DFT results

transition-state theory on HSE06-D3(BJ)//r2SCAN+rVV10 predicts that the reaction Mo(cht)(CO)2* + H2 → MoH(CO)2(cht·H)* (and then MoC9H10O2 leaves to the gas) on Si(100)-(2×1), with one H on each dimer atom, carrying the product of Mo(cht)(CO)3 → Mo(cht)(CO)2* + CO (1.18 nm² cell, gas at 10 Pa) (remark: not checked against measurements; with estimated vibrations) has an Arrhenius activation energy of the reaction from the adsorbed state at 250 °C of 1.26 eV, a decadic logarithm of the rate coefficient in s⁻¹ for reaction out of the adsorbed state at 250 °C of -1.1, a log10 of the rate constant of the reverse reaction in s⁻¹ at 250 °C of 8.3 and a log10 of the reactive sticking coefficient at 250 °C of -13.5.
transition-state theory on r2SCAN+rVV10 predicts that the reaction [C4H9S]* + ZrCl4 → Cl* + [C4H9S]ZrCl3 at a full inhibitor layer of butanethiol (bound by BuSH → C4H9S* + ½ H2; 6.1 per nm²) on clean (110) facet of W (1.48 nm² cell, gas at 10 Pa) (remark: not checked against measurements; from a constrained structure, not a true saddle; the top may be a constrained point on the way into the layer; with estimated vibrations) has a log10(A / s⁻¹) for the reaction from the adsorbed state at 250 °C of 12.1 and a decadic logarithm of the rate coefficient in s⁻¹ for reaction out of the adsorbed state at 250 °C of -24.2.
transition-state theory on rev-vdW-DF2//r2SCAN+rVV10 gives the reaction Cu(hfac)2 → Cu(hfac)* + hfac* (Cu(hfac)2 = bis(hexafluoroacetylacetonato)copper) at a full inhibitor layer of aniline (bound by aniline → C6H6N* + ½ H2; 1.9 per nm²) on clean (0001) facet of Ru (1.57 nm² cell, gas at 10 Pa) (remark: not checked against measurements; from a constrained structure, not a true saddle; with estimated vibrations) a log10 of the rate constant of the reverse reaction in s⁻¹ at 250 °C of 6.2 and a log10 of the reactive sticking coefficient at 250 °C of 0.0.
HSE06-D3(BJ)//r2SCAN+rVV10 predicts that the reaction F* + Hf(OtBu)4 → OtBu* + HfF(OtBu)3 (Hf(OtBu)4 = tetrakis(tert-butoxo)hafnium) on F/NH-terminated amorphous Si3N4 (4.3 F nm⁻², 4.3 NH nm⁻²) (1.16 nm² cell) (remark: r2SCAN+rVV10 missed its lab check on barriers; crowded by its periodic images; its edge-sharing tetrahedra may be unusually reactive; one patch of a glass that a learned potential made; the slab has a lower form) has a barrier height measured from the adsorbed state of 1.34 eV and a saddle-point energy relative to the isolated reactants of -0.03 eV.
transition-state theory on r2SCAN+rVV10 gives the reaction O-[C6H11]* + MoCl5 → O-MoCl4* + [C6H11]Cl at a full inhibitor layer of 3-hexyne (bound by hexyne + H* → C6H11*; 2.7 per nm²), less one molecule per cell, on amorphous WO3 with 4.1 OH/nm² (model of the native oxide on W) (1.46 nm² cell, gas at 10 Pa) (remark: not checked against measurements; a higher saddle may lie on the way; from a constrained structure, not a true saddle; may be too low, as electrons probably enter the slab's coarsely sampled conduction band; one patch of a glass that a learned potential made; other bonds change too; with estimated vibrations) a log10 of the net turnover frequency in s⁻¹ at 250 °C, neglecting competing reactions of -23.1, a log10 of the net turnover frequency in s⁻¹ at 400 °C, neglecting competing reactions of -18.2 and a log10 of the net turnover frequency in s⁻¹ at 550 °C, neglecting competing reactions of -15.0.
transition-state theory on optB88-vdW//r2SCAN+rVV10 gives the reaction Hf(NEtMe)4 → Hf(NEtMe)3* + NEtMe* (opening one of the surface's Si-O bonds; Hf(NEtMe)4 = tetrakis(ethylmethylamido)hafnium) on a-SiO2 substrate with 4.1 Si-CH3 sites per square nanometre (1.45 nm² cell, gas at 10 Pa) (remark: r2SCAN+rVV10 missed its lab check on sticking probabilities; a lower path may exist; may include the release of crowding strain; one patch of a glass that a learned potential made; the saddle covers only part of the step; the slab may have a lower form) an Arrhenius activation energy of the reaction from the adsorbed state at 250 °C of 1.79 eV, a decadic logarithm of the rate coefficient in s⁻¹ for reaction out of the adsorbed state at 250 °C of -10.1, a log10 of the rate constant of the reverse reaction in s⁻¹ at 250 °C of -4.5 and a log10 of the reactive sticking coefficient at 250 °C of -18.6.
transition-state theory on rev-vdW-DF2//r2SCAN+rVV10 predicts that the reaction [C4H9S]* + HfCl4 → Cl* + [C4H9S]HfCl3 at a full inhibitor layer of butanethiol (bound by BuSH → C4H9S* + ½ H2; 5.9 per nm²), less one molecule per cell, on clean (100) facet of Cu (1.01 nm² cell, gas at 10 Pa) (remark: not checked against measurements; from a constrained structure, not a true saddle; the reference layer relaxed to a lower form; the top may be a constrained point on the way into the layer; with estimated vibrations) has an Arrhenius activation energy of the reaction from the adsorbed state at 250 °C of 0.93 eV, a decadic logarithm of the rate coefficient in s⁻¹ for reaction out of the adsorbed state at 250 °C of 4.4, a log10 of the rate constant of the reverse reaction in s⁻¹ at 250 °C of 7.8 and a log10 of the reactive sticking coefficient at 250 °C of -9.5.
ωB97M-V//r2SCAN+rVV10 predicts that the reaction C2H3O2* + H2O → AcOH + OH* at a full inhibitor layer of acetic acid (bound by AcOH + OH* → C2H3O2* + H2O; 6.7 per nm²) on amorphous HfO2 with 6.7 OH per nm² (1.19 nm² cell) (remark: r2SCAN+rVV10 missed its lab check on layers' densities and losses; a lower path may exist; an unconfirmed saddle; one patch of a glass that a learned potential made; the top comes before the co-reactant splits) has a barrier height measured from the adsorbed state of 1.16 eV and a saddle-point energy relative to the isolated reactants of 0.56 eV.